First-principles data

1. CdHgSe2 in P4/mmm, 3 + 3 superlattice: DFT-HSE06 density of electronic states g(E) within roughly 0.4 eV on either side of the Fermi level 0.279 states/eV per atom
2. In$_{2}$Cu$_{2}$Mg$_{4}$SrBa in P4mm, 2:2 superlattice: vdW-DF-cx density of electronic states g(E) within roughly 0.4 eV on either side of the Fermi level 0.652 states/eV per atom
3. GaInAg$_{2}$Pt$_{4}$ in P4/mmm, 1:1 superlattice: v2-sregTM density of electronic states g(E) within roughly 0.4 eV on either side of the Fermi level 0.269 states/eV per atom
4. In$_{2}$Pd$_{2}$ScLa in P$\bar{3}$m1: DFT-PBEsol density of electronic states g(E) within roughly 0.4 eV on either side of the Fermi level 0.682 states/eV per atom
5. Pd$_{4}$AlHfCd$_{2}$ in P4/mmm, 1:1 superlattice: MS-B86bl density of electronic states g(E) within roughly 0.4 eV on either side of the Fermi level 0.443 states/eV per atom
6. HfVSe4 in P-3m1, 2 + 2 superlattice: DFT (LDA) density of electronic states g(E) within roughly 0.4 eV on either side of the Fermi level 0.543 states/eV per atom, spin polarisation near the Fermi level 48.78 %, maximum atom-resolved spin moment 1.096 μB
7. GdYIn2Al4 in P4/mmm, 2 + 2 superlattice: DFT-HSE06 density of electronic states g(E) within roughly 0.4 eV on either side of the Fermi level 0.322 states/eV per atom, spin polarisation near the Fermi level -3.96 %, maximum atom-resolved spin moment 7.149 μB
8. FeRuNi2Au4 in P4mm, 2 + 2 superlattice: DFT-PBEsol density of electronic states g(E) within roughly 0.4 eV on either side of the Fermi level 0.928 states/eV per atom, spin polarisation near the Fermi level -25.29 %, maximum atom-resolved spin moment 2.766 μB
9. Fe2Co4AlGa in P4/mmm, 1 + 1 superlattice: DFT-HSE06 density of electronic states g(E) within roughly 0.4 eV on either side of the Fermi level 0.443 states/eV per atom, spin polarisation near the Fermi level -42.89 %, maximum atom-resolved spin moment 3.071 μB
10. Cd$_{2}$Pd$_{3}$Ni$_{3}$ in P$\bar{3}$m1, 2:2 superlattice: DFT-r2SCAN density of electronic states g(E) within roughly 0.4 eV on either side of the Fermi level 0.615 states/eV per atom, spin polarisation near the Fermi level -38.75 %, maximum atom-resolved spin moment 0.715 μB
11. SnSc$_{4}$GeS$_{2}$ in P2/m, 1:1 superlattice: SCAN+rVV10 density of electronic states g(E) within roughly 0.4 eV on either side of the Fermi level 0.576 states/eV per atom
12. Sr2Pt4SnGeSi2 in P-4m2, 1 + 1 superlattice: vdW-DF-cx (remark: doubtful: the cells may differ in a second way, such as a distortion that only some of them made, so their differences needn't come from the stated change) density of electronic states g(E) within roughly 0.4 eV on either side of the Fermi level 0.464 states/eV per atom
13. Ca2Co2SnSi in P4mm, 1 + 1 superlattice: DFT-HSE06 density of electronic states g(E) within roughly 0.4 eV on either side of the Fermi level 0.333 states/eV per atom
14. Bi$_{4}$Pb$_{2}$ZnMg in P4/mmm, 1:1 superlattice: MS-B86bl density of electronic states g(E) within roughly 0.4 eV on either side of the Fermi level 0.489 states/eV per atom
15. Pt$_{3}$Al$_{3}$Ti$_{2}$ in R$\bar{3}$m, 1:1 superlattice: r2SCAN+SOC density of electronic states g(E) within roughly 0.4 eV on either side of the Fermi level 0.566 states/eV per atom
16. RuFeSi$_{4}$ in Pmma, 2:2 superlattice: rMS-RPBEl density of electronic states g(E) within roughly 0.4 eV on either side of the Fermi level 0.331 states/eV per atom
17. La2ScGaC in P4/mmm: PBEsol+SOC density of electronic states g(E) within roughly 0.4 eV on either side of the Fermi level 0.708 states/eV per atom
18. Mo$_{2}$NbZrSiGe in Pm, 1:1 superlattice: HISS density of electronic states g(E) within roughly 0.4 eV on either side of the Fermi level 0.424 states/eV per atom
19. tetragonal Mo2B in I4/mcm: r2SCAN+SOC density of electronic states g(E) within roughly 0.4 eV on either side of the Fermi level 0.604 states/eV per atom
20. Cr$_{4}$TiHf in F$\bar{4}$3m, 1:1 superlattice: r2SCAN+rVV10 density of electronic states g(E) within roughly 0.4 eV on either side of the Fermi level 0.613 states/eV per atom
21. A15 PtCr$_{3}$ in Pm$\bar{3}$n: OFR2 density of electronic states g(E) within roughly 0.4 eV on either side of the Fermi level 1.387 states/eV per atom
22. Nb$_{4}$P$_{2}$BN in P$\bar{6}$m2, 2:2 superlattice: DFT-PBEsol density of electronic states g(E) within roughly 0.4 eV on either side of the Fermi level 0.391 states/eV per atom
23. Sc3Ru2Fe in P4/mmm: AM05 density of electronic states g(E) within roughly 0.4 eV on either side of the Fermi level 1.005 states/eV per atom, spin polarisation near the Fermi level -42.67 %, maximum atom-resolved spin moment 1.751 μB
24. Nb$_{2}$ScHf in Cmm2: DFT-HSE06 density of electronic states g(E) within roughly 0.4 eV on either side of the Fermi level 1.072 states/eV per atom, highest Γ-point phonon frequency of the simulation cell 226.4 cm-1
25. LaCuAuGaGe in Imm2, 3 + 3 superlattice: BLYP density of electronic states g(E) within roughly 0.4 eV on either side of the Fermi level 0.430 states/eV per atom
26. Fe$_{2}$NiCo in Imm2: DFT (LDA) density of electronic states g(E) within roughly 0.4 eV on either side of the Fermi level 1.465 states/eV per atom, spin polarisation near the Fermi level 4.94 %, maximum atom-resolved spin moment 2.009 μB
27. InCuAu$_{4}$ in Cmmm: DFT-r2SCAN density of electronic states g(E) within roughly 0.4 eV on either side of the Fermi level 0.278 states/eV per atom
28. Fe3Co2Ir2Cu in P4/mmm, 2 + 2 superlattice: DFT-PBEsol (remark: doubtful) density of electronic states g(E) within roughly 0.4 eV on either side of the Fermi level 0.966 states/eV per atom
29. Ti2ON in P4/mmm: LAK density of electronic states g(E) within roughly 0.4 eV on either side of the Fermi level 0.541 states/eV per atom
30. Cu3Au-type PbPt$_{3}$: DFT-PBEsol density of electronic states g(E) within roughly 0.4 eV on either side of the Fermi level 0.344 states/eV per atom
31. Al$_{3}$Ni$_{2}$ in I4/mmm: LAK density of electronic states g(E) within roughly 0.4 eV on either side of the Fermi level 0.269 states/eV per atom
32. Al$_{4}$PtRh$_{2}$ in R$\bar{3}$m: LDA (VWN) density of electronic states g(E) within roughly 0.4 eV on either side of the Fermi level 0.281 states/eV per atom